With r²SCAN shifted to the HSE06 gap, we obtain for CsMgRhF6 (space group Imma) a RI at 589 nm (along a) of 1.65, a refractive index along the b axis at 589 nm of 1.58 and a n (E ∥ c, λ = 589 nm) of 1.56. With r²SCAN+U shifted to the HSE06 gap, we obtain for monoclinic Cs2Cu3VF12 (space group C2/m) a n (λ = 589 nm, E at 11° to c) of 1.58, a refractive index along the b axis at 589 nm of 1.62 and a refractive index for 589 nm light polarised at an angle of 21° to the a-axis of 1.63. With r²SCAN shifted to the HSE06 gap, we obtain for rhombohedral CsLi6IrO6 (space group R-3m) an index of refraction at 589 nm for light polarized perpendicular to the c-axis of 1.95 and a n (E ∥ c, λ = 589 nm) of 1.98. With r²SCAN shifted to the HSE06 gap, we obtain for K2B4O7 (space group P-1) a RI (λ = 589 nm, close to the ac-plane normal) of 1.54, a refractive index for 589 nm light polarised at an angle of 12° to the a-axis of 1.55 and a n(589 nm) nearly ⊥ ab of 1.57.